DFT results

At the PBE0-D3(BJ) level, the gas-phase reaction ZrCp(NMe2)3 + H2O → ZrCp(NMe2)2(OH) + HNMe2 (remark: not checked against measurements) shows a reaction enthalpy at 298 K of -57.3 kJ/mol and a reaction entropy at 298 K and 1 bar of 29 J/(mol K).

According to PBE0-D3(BJ)//ωB97X-D3(BJ), the homogeneous gas reaction in which TaCl₅ and BH₃ swap ligands to yield TaHCl₄ and BH₂Cl (remark: not checked against measurements) has a reaction enthalpy at 298 K of 18.5 kJ/mol.

According to ωB97M-V//PBE0-D3(BJ), the gas-phase reaction GeCl3(NiPr2) → GeHCl3 + iPrN=CMe2 (remark: not checked against measurements) has a reaction enthalpy at 298 K of 90.5 kJ/mol, a Gibbs energy of reaction at 298 K and 1 bar of 34 kJ/mol, a Gibbs energy of reaction at 500 K and 1 bar of -6 kJ/mol and a Gibbs energy of reaction at 700 K and 1 bar of -45 kJ/mol.

According to PBE0-D3(BJ)//ωB97X-D3(BJ), the O-transfer channel of the gas-phase MoO₂I₂ + CO reaction leading to MoOI₂ + CO₂ (remark: the same calculation in ωB97M-V missed its lab check on transition metals' reaction enthalpies) has a reaction enthalpy at 298 K of 8.8 kJ/mol.

According to ωB97M-V//PBE0-D3(BJ), the gas-phase reaction TeI2 + H2O → TeI(OH) + HI (remark: not checked against measurements) has a reaction enthalpy at 298 K of 91.9 kJ/mol, a Gibbs energy of reaction at 298 K and 1 bar of 90 kJ/mol, a Gibbs energy of reaction at 500 K and 1 bar of 88 kJ/mol and a Gibbs energy of reaction at 700 K and 1 bar of 85 kJ/mol.

According to CCSD(T)//ωB97X-D3(BJ), the addition reaction MoOCl₄ + N₂H₄ → Mo(NH₂NH)(OH)Cl₄ in the gas phase (remark: not checked against measurements) has a reaction enthalpy at 298 K of -20.4 kJ/mol.

According to PW6B95-D3(BJ)//ωB97X-D3(BJ), the gas-phase oxidative addition Ni(PF3)3 + SiH4 → NiH(SiH3)(PF3)3 (remark: the same calculation in ωB97M-V missed its lab check on transition metals' reaction enthalpies; a species has a lower, rearranged form; a species is a high-lying triplet, not what would really form) has a reaction enthalpy at 298 K of 168.0 kJ/mol.

At the r²SCAN-D4//PBE0-D3(BJ) level, the gas-phase reaction Hf(MeCp)2Me(OMe) + H2O → Hf(MeCp)2(OH)(OMe) + CH4 (remark: not checked against measurements) shows a reaction enthalpy at 298 K of -152.3 kJ/mol.

According to ωB97M-V//ωB97X-D3(BJ), the gas-phase reaction Hf(CH3O)3Cp + SiF(OH)(OSiH3)2 → Hf(OSiF(OSiH3)2)(CH3O)3 + CpH (second reactant: a molecular model of a silanol beside a fluoride; surface modeled: silica) (remark: not checked against measurements) has a reaction enthalpy at 298 K of -22.6 kJ/mol, a Gibbs energy of reaction at 100 °C and 1 bar of -4.7 kJ/mol, a Gibbs energy of reaction at 200 °C and 1 bar of -0.4 kJ/mol, a Gibbs energy of reaction at 300 °C and 1 bar of 4.0 kJ/mol and a Gibbs energy of reaction at 400 °C and 1 bar of 8.3 kJ/mol.

At the r²SCAN-D4//PBE0-D3(BJ) level, the gas-phase reaction SiI3N(C(CH3)(NCH3))(CH3) → SiI3NHCH3 + CH3NCCH2 (remark: not checked against measurements) shows a reaction enthalpy at 298 K of 158.8 kJ/mol.

At the optB88-vdW//PBE0-D3(BJ) level, the gas-phase reaction BH2N(C(CH3)(NCH3))(CH3) → BHN(C(CH3)(NCH3))(CH3) + H (remark: not checked against measurements) shows a reaction enthalpy at 298 K of 354.4 kJ/mol.

At the ωB97M-V//ωB97X-D3(BJ) level, the gas-phase abstraction reaction of O atoms with SiH(CH₃)₃ to give Si(CH₃)₃ and OH shows a reaction enthalpy at 298 K of -30.0 kJ/mol, a Gibbs energy of reaction at 100 °C and 1 bar of -40.6 kJ/mol, a Gibbs energy of reaction at 200 °C and 1 bar of -43.4 kJ/mol, a Gibbs energy of reaction at 300 °C and 1 bar of -46.2 kJ/mol and a Gibbs energy of reaction at 400 °C and 1 bar of -48.8 kJ/mol.

According to PBE0-D3(BJ)//ωB97X-D3(BJ), the gas-phase reaction Al(CH3CH(CH3)O)(CH3)2 + cyclo[CH2SiH2CH2SiH2] → Al(CH2SiH2CH2SiH2CH3)(CH3CH(CH3)O)(CH3) (second reactant: a molecular model of a carbosilane ring of two Si; surface modeled: a low-k organosilicate) (remark: not checked against measurements; the new group bends back onto the metal, which a surface may not allow) has a reaction enthalpy at 298 K of -120.0 kJ/mol.

According to ωB97M(2)//PBE0-D3(BJ), the gas-phase reaction V(NHtBu)4 → V(NH2)(NHtBu)3 + Me2C=CH2 (remark: not checked against measurements) has a reaction enthalpy at 298 K of 82.1 kJ/mol.

At the ωB97M-V//PBE0-D3(BJ) level, the gas-phase reaction Rh(C5Me5)(chd) + NH3 → Rh(NH2)(chd) + C5Me5H (chd: 1,3-cyclohexadiene) (remark: not checked against measurements) shows a reaction enthalpy at 298 K of 212.1 kJ/mol, a Gibbs energy of reaction at 298 K and 1 bar of 198 kJ/mol, a Gibbs energy of reaction at 500 K and 1 bar of 188 kJ/mol and a Gibbs energy of reaction at 700 K and 1 bar of 178 kJ/mol.

At the r²SCAN-D4//ωB97X-D3(BJ) level, the gas-phase ligand exchange Mo((CH3)3CN)2(N(CH3)2)2 + Si2H6 → MoH((CH3)3CN)2(N(CH3)2) + CH3N(CH3)SiH2SiH3 (remark: not checked against measurements) shows a reaction enthalpy at 298 K of 23.9 kJ/mol.